First-principles data

compound; symmetry; case; functional; remark; result
CH3O adsorbed on Co/Si-terminated CoSi2(110); -; 1.21 nm² cell; rev-vdW-DF2; -; "work function (6.6 per nm²) 2.59 eV; mean Bader charge per adsorbate (6.6 per nm²) -0.85 e; work function (8.2 per nm²) 2.36 eV; mean Bader charge per adsorbate (8.2 per nm²) -0.84 e; work function (9.9 per nm²) 3.07 eV; mean Bader charge per adsorbate (9.9 per nm²) -0.78 e"
adlayer of Cp on Mo/Si-terminated tetragonal MoSi2(110); -; 1.61 nm² cell; rev-vdW-DF2; -; "work function (0.6 per nm²) 4.05 eV; mean Bader charge per adsorbate (0.6 per nm²) -0.31 e; work function (1.2 per nm²) 3.74 eV; mean Bader charge per adsorbate (1.2 per nm²) -0.34 e; work function (1.9 per nm²) 3.62 eV; mean Bader charge per adsorbate (1.9 per nm²) -0.63 e"
adlayer of NH2 on Al/Cu-terminated θ-CuAl2(101); -; 1.41 nm² cell; rev-vdW-DF2; the surface itself rearranges; "work function (2.8 per nm²) 3.48 eV; mean Bader charge per adsorbate (2.8 per nm²) -0.81 e; work function (4.3 per nm²) 3.00 eV; mean Bader charge per adsorbate (4.3 per nm²) -0.84 e; work function (5.7 per nm²) 2.60 eV; mean Bader charge per adsorbate (5.7 per nm²) -0.83 e"
cubic W; Im-3m; freestanding 1.12-nm-thick (110)-oriented thin film, 5 atomic layers, with 7 N atoms/nm² adsorbed in an ordered layer on the top face; PBEsol on rescaled r2SCAN geometries; this method missed its lab check on elements' work functions; work function (mean of the top and bottom faces) 5.27 eV
single Nb atom on S-deficient freestanding monolayer 1T-TiS2, one S atom removed from the top surface; -; where it lands from above, in a periodic sheet of 47 atoms; r2SCAN+rVV10; -; work function (on the atom's side) 5.13 eV
hexagonal TaSi2; P6222; freestanding nanowire (growth direction [0001], diameter 0.87 nm), 27 atoms per repeat, as Ta9Si18; RPBE on rescaled r2SCAN geometries; "this method missed its lab check on elements' work functions; partly reconstructed from the ideal cut"; work function 4.26 eV
Ag; Fm-3m; free-standing 0.71 nm thick (111) film, 3 atomic layers, with 6.9 F atoms/nm² adsorbed in an ordered layer on the top face; r2SCAN; this method missed its lab check on elements' work functions; work function (mean of the top and bottom faces) 5.62 eV
formerly bare NbN(100) after exchanging 7.7 N per nm² for F at 3 F per N; -; 0.78 nm² cell; RPBE//r2SCAN+rVV10; "a rebuilt layer, which a real surface needn't reach; r2SCAN+rVV10's magnetism here may be an artefact; the slab may be too thin"; "work function 5.61 eV; change in work function from the unmodified surface 2.61 eV"
NH* on Ir(100); -; 1.19 nm² cell; rev-vdW-DF2; -; "work function (13.4 per nm²) 4.70 eV; mean Bader charge per adsorbate (13.4 per nm²) -0.47 e"
trigonal Cu2Al3; P-3m1; freestanding 0.41-nm-thick (11-20)-oriented thin film, 2 atomic layers; r2SCAN; this method missed its lab check on elements' work functions; work function 4.54 eV
I-adsorbed Al(100) (θ = 9.4 I/nm², initially adsorbate-free surface); -; 1.27 nm² cell; rev-vdW-DF2//r2SCAN+rVV10; "a rebuilt layer, which a real surface needn't reach; r2SCAN+rVV10 missed its lab check on level shifts"; "work function 5.15 eV; change in work function from the unmodified surface 0.71 eV"
Al-terminated D023-ZrAl3(110) slab with adsorbed atomic F; -; 1.47 nm² cell; rev-vdW-DF2; -; "work function (0.7 per nm²) 4.21 eV; mean Bader charge per adsorbate (0.7 per nm²) -0.98 e; work function (2.0 per nm²) 4.26 eV; mean Bader charge per adsorbate (2.0 per nm²) -0.98 e"